DFT results

According to r²SCAN+rVV10, AuLa<sub>2</sub>RbS<sub>4</sub> [Cmcm, orthorhombic] has a computed bandgap energy of 1.56 eV. At the DFT-HSE06 level, VGa<sub>2</sub>Br<sub>2</sub>Cl<sub>6</sub> [P-3, trigonal] shows a computed bandgap energy of 4.13 eV. At the DFT-HSE06 level, SrGeI4 [C2/m] shows a computed bandgap energy of 2.97 eV. According to DFT-HSE06, AgYCaSe<sub>2</sub>S [Cmcm, orthorhombic] has a computed bandgap energy of 2.22 eV. At the DFT-HSE06 level, Ag<sub>2</sub>CeS<sub>3</sub> [Cmmm, orthorhombic] shows a computed bandgap energy of 0.69 eV. According to DFT-HSE06, SrFeF5 [P21/c] has a computed bandgap energy of 5.30 eV. According to DFT-HSE06, Na<sub>3</sub>HO [P2<sub>1</sub>/m, monoclinic] has a computed bandgap energy of 3.52 eV. At the DFT-r2SCAN level, BiY<sub>6</sub>As<sub>2</sub>S<sub>3</sub> [C2/m, monoclinic] shows a computed bandgap energy of 0.00 eV.